Compound, Symmetry, System, Method, Remark, Result
beta-Si3N4, -, "Sb on the Si site, net spin 1 μB at charge 0 and 0 μB at charge -1, in a metastable form at charge -1", HISS, one charge is never the lowest (negative U); such values missed their lab check, "relaxation energy in charge state 0, from the equilibrium geometry of charge state -1 1.19 eV; dimensionless Huang–Rhys coupling constant S for the defect relaxing in charge state 0 from its charge -1 geometry 30; ħΩ (charge 0, 0/-1 configuration coordinate) 35 meV; relaxation energy in charge state -1, from the equilibrium geometry of charge state 0 1.23 eV; dimensionless Huang–Rhys coupling constant S for the defect relaxing in charge state -1 from its charge 0 geometry 27; ħΩ (charge -1, 0/-1 configuration coordinate) 40 meV"
rocksalt MgO, -, "P on the O site, net spin 1 μB at charge 0 and 0 μB at charge -1", HSE, such values missed their lab check, "relaxation energy in charge state 0, from the equilibrium geometry of charge state -1 1.06 eV; dimensionless Huang–Rhys coupling constant S for the defect relaxing in charge state 0 from its charge -1 geometry 16; ħΩ (charge 0, 0/-1 configuration coordinate) 56 meV; relaxation energy in charge state -1, from the equilibrium geometry of charge state 0 1.09 eV; dimensionless Huang–Rhys coupling constant S for the defect relaxing in charge state -1 from its charge 0 geometry 16; ħΩ (charge -1, 0/-1 configuration coordinate) 58 meV"
c-Si, -, "defect pair of Pd on a lattice site and interstitial H, net spin 0 μB at charge +1 and 1 μB at charge 0", HISS, such values missed their lab check, "relaxation energy in charge state +1, from the equilibrium geometry of charge state 0 0.13 eV; dimensionless Huang–Rhys coupling constant S for the defect relaxing in charge state +1 from its charge 0 geometry 6.7; ħΩ (charge +1, +1/0 configuration coordinate) 20 meV; relaxation energy in charge state 0, from the equilibrium geometry of charge state +1 0.12 eV; dimensionless Huang–Rhys coupling constant S for the defect relaxing in charge state 0 from its charge +1 geometry 6.3; ħΩ (charge 0, +1/0 configuration coordinate) 19 meV"
monoclinic HfO2, -, "interstitial Rh, net spin 0 μB at charge +1 and 1 μB at charge 0", HSE, one charge is never the lowest (negative U); a lower electronic state was found; such values missed their lab check, "relaxation energy in charge state +1, from the equilibrium geometry of charge state 0 1.70 eV; dimensionless Huang–Rhys coupling constant S for the defect relaxing in charge state +1 from its charge 0 geometry 67; ħΩ (charge +1, +1/0 configuration coordinate) 22 meV; relaxation energy in charge state 0, from the equilibrium geometry of charge state +1 1.43 eV; dimensionless Huang–Rhys coupling constant S for the defect relaxing in charge state 0 from its charge +1 geometry 58; ħΩ (charge 0, +1/0 configuration coordinate) 21 meV"
alpha-quartz SiO2, P3221, "interstitial C, net spin 0 μB at charge +2 and 1 μB at charge +1", r²SCAN, the same atoms are lower as another defect; a lower electronic state was found; one charge is never the lowest (negative U); such values missed their lab check, "relaxation energy in charge state +2, from the equilibrium geometry of charge state +1 3.27 eV; relaxation energy in charge state +1, from the equilibrium geometry of charge state +2 2.38 eV"
ordered Hf0.5Zr0.5O2, Pc, "Zr-site vacancy, net spin 0 μB at charge 0 and 1 μB at charge -1", r²SCAN, the same atoms are lower as another defect; a lower electronic state was found; from an extrapolated curve; such values missed their lab check, "relaxation energy in charge state -1, from the equilibrium geometry of charge state 0 3.99 eV"
diamond-cubic Ge, -, "interstitial Zn, net spin 1 μB at charge +1 and 0 μB at charge 0", HSE, such values missed their lab check, "relaxation energy in charge state +1, from the equilibrium geometry of charge state 0 0.01 eV; dimensionless Huang–Rhys coupling constant S for the defect relaxing in charge state +1 from its charge 0 geometry 0.60; ħΩ (charge +1, +1/0 configuration coordinate) 19 meV; relaxation energy in charge state 0, from the equilibrium geometry of charge state +1 0.01 eV; dimensionless Huang–Rhys coupling constant S for the defect relaxing in charge state 0 from its charge +1 geometry 0.59; ħΩ (charge 0, +1/0 configuration coordinate) 19 meV"
monoclinic ZrO2, P2_1/c, "Mo on the Zr site, net spin 2 μB at charge 0 and 3 μB at charge -1", HSE, such values missed their lab check, "relaxation energy in charge state 0, from the equilibrium geometry of charge state -1 1.28 eV; dimensionless Huang–Rhys coupling constant S for the defect relaxing in charge state 0 from its charge -1 geometry 30; ħΩ (charge 0, 0/-1 configuration coordinate) 38 meV; relaxation energy in charge state -1, from the equilibrium geometry of charge state 0 1.38 eV; dimensionless Huang–Rhys coupling constant S for the defect relaxing in charge state -1 from its charge 0 geometry 40; ħΩ (charge -1, 0/-1 configuration coordinate) 30 meV"
InGaZnO4, P2/m, "defect pair of N on the O site and an O-site vacancy, with its cations ordered, on the O site with 2 Ga + 2 Zn neighbours at a mean 2.03 Å and the O site with 3 In + 1 Zn neighbours at a mean 2.12 Å, net spin 0 μB at charge +3 and 1 μB at charge +2", HISS, one charge is never the lowest (negative U); a lower electronic state was found; the pair isn't bound at some charges; such values missed their lab check, "relaxation energy in charge state +3, from the equilibrium geometry of charge state +2 2.51 eV"
4H-SiC, P6_3mc, "interstitial N, net spin 1 μB at charge 0 and 0 μB at charge -1, in a metastable form at charge -1", r²SCAN, such values missed their lab check, "relaxation energy in charge state 0, from the equilibrium geometry of charge state -1 1.02 eV; dimensionless Huang–Rhys coupling constant S for the defect relaxing in charge state 0 from its charge -1 geometry 22; ħΩ (charge 0, 0/-1 configuration coordinate) 43 meV; relaxation energy in charge state -1, from the equilibrium geometry of charge state 0 0.67 eV; dimensionless Huang–Rhys coupling constant S for the defect relaxing in charge state -1 from its charge 0 geometry 12; ħΩ (charge -1, 0/-1 configuration coordinate) 51 meV"
α-Al2O3, R-3c, "P on Al's site, net spin 0 μB at charge -2 and 1 μB at charge -3", r²SCAN, one charge is never the lowest (negative U); such values missed their lab check, "relaxation energy in charge state -2, from the equilibrium geometry of charge state -3 2.09 eV; dimensionless Huang–Rhys coupling constant S for the defect relaxing in charge state -2 from its charge -3 geometry 44; ħΩ (charge -2, -2/-3 configuration coordinate) 42 meV; ħΩ (charge -3, -2/-3 configuration coordinate) 44 meV; luminescence band width at 0 K for capture of a hole by the defect with charge -3 0.74 eV"
t-Te, -, O on a lattice site, r2SCAN+rVV10 with HSE06 band edges, "an unsure finite-size correction; unreliable, as a larger cell changes the relaxation energy greatly; this method missed its lab check on levels", Franck–Condon relaxation energy on electron trapping by the -1 charge state 0.27 eV; mean phonon energy ħω for electron capture at q = -1 9 meV
wurtzite GaN, P63mc, "interstitial N, net spin 1 μB at charge +2 and 2 μB at charge +1", r²SCAN, one charge would lose its carrier to a band; from an extrapolated curve; such values missed their lab check, "relaxation energy in charge state +2, from the equilibrium geometry of charge state +1 0.68 eV; dimensionless Huang–Rhys coupling constant S for the defect relaxing in charge state +2 from its charge +1 geometry 18"
monoclinic Ga2O3, -, "As on the O site, on the O site with 4 Ga neighbours at a mean 2.01 Å, net spin 0 μB at charge +3 and 1 μB at charge +2, in a metastable form at charge +2", DD-r2SCAN, it has rearranged away from the named sites; one charge is never the lowest (negative U); from an extrapolated curve; such values missed their lab check, "relaxation energy in charge state +2, from the equilibrium geometry of charge state +3 1.95 eV; dimensionless Huang–Rhys coupling constant S for the defect relaxing in charge state +2 from its charge +3 geometry 51"